First-principles data

NH$_4$ScAs$_2$O$_7$ (P2$_1$/c, no. 14), As-site Si, on the 4e position, fractional coordinates 0.13, 0.59, 0.83 by r²SCAN with HSE06 band edges (remark: The perfect crystal gains by a distortion that a defect or a carrier set off in another calculation, so it is probably unstable at 0 K, and these numbers are for the undistorted form) -> (+/0) defect level above the top of the valence band 0.25 eV, donor ionization energy (+/0) 5.64 eV, acceptor ionization energy (0/−) 1.57 eV, (0/−) defect level below the bottom of the conduction band 4.32 eV
tetragonal PTO, (1 1 0) face, terminated by half a layer of O over PbTiO, from the bulk band edges by HSE -> ionization potential 6.4 eV; vs expt.: PbTiO3 (P4mm): ionisation energy 6.9 eV (valence band maximum relative to vacuum)
GaPSeS$_3$ (P1, no. 1), S vacancy, 1a position with (x, y, z) = (0.36, 0.86, 0.26) by HSE -> (−/2−) defect level above the top of the valence band 2.52 eV, (−/2−) defect level below the bottom of the conduction band 0.62 eV
W(BO$_3$)$_2$ (C2/m, no. 12) by r²SCAN+rVV10 -> 1L electron affinity 5.36 eV, monolayer thickness excluding van der Waals radii 2.21 Å, bulk layer spacing d 4.84 Å, shortest interatomic distance between layers 3.01 Å